Formula	Space group	System	Theory	Remark	Energy of substitution [eV]
Co5MoTi6	Immm	hafnium replacing titanium (8-fold site), 1 in 12	OFR2	doubtful: it includes the strain energy of another functional's geometry	0.21
MgMoRh2	P4/mmm	Ca substituting for Mg, 1 in 8	r2SCAN	-	1.23
Li2BrI	Cm	Se substituting for Br (site 1 of 2), 1 in 12	LDA	doubtful: it includes the strain energy of another functional's geometry	3.24
LaCuO3	Ama2	Ba substituting for La, 1 in 6	PBEsol	-	4.20
Cu2Au13	P-1	zinc replacing gold (site 6 of 7), 1 in 26	PET-MAD-S 1.6 (machine-learned potential)	-	-0.47
NaCsSe	P4/nmm	mercury replacing sodium, 1 in 8	HSE06	doubtful: it includes the strain energy of another functional's geometry	2.13
rock-salt indium nitride	-	iron replacing indium, 1 in 16	PET-OMat-S (machine-learned potential)	-	1.39
Ni2Ge	P-62m	As substituting for Ge (site 1 of 2), 1 in 9	SCAN+rVV10	doubtful: it includes the strain energy of another functional's geometry	0.06
Hg2Cd2SSe3	Pm	tellurium replacing selenium (site 1 of 3), 1 in 12	HSE06	doubtful: it includes the strain energy of another functional's geometry	0.27
Mg2InSbN4	Pmn21	As substituting for Sb, 1 in 4	vdW-DF2	doubtful: it includes the strain energy of another functional's geometry	-0.03
cubic Hf3N4	I-43d	Ba substituting for Hf, 1 in 12	PBEsol	-	6.28
Al6RhBa	P4/mmm	thallium replacing aluminum (next to 5 Al), 1 in 24	r2SCAN+SOC	-	-0.01